DFT results

[PBEsol ΔSCF on r²SCAN+rVV10 geometries] (2×2)-O/Ru(0001) (0.25 ML, hcp hollow), surface Ru atom (bonded to O and 9 Ru, and to N of the adsorbate; 0.9 Å below the adsorbate-free surface's top heavy atom; one of 2 alike) beside intact adsorbed Hf(NEtMe)4, adsorbate coverage of 0.57 per nm² (remark: its lab check passed, but had no case like this): core-level Ru 3d5/2 binding energy (from the Fermi level, calibrated to one measured line) = 280.14 eV, core-level Ru 3d5/2 binding-energy shift (relative to the substrate's own line) = 0.14 eV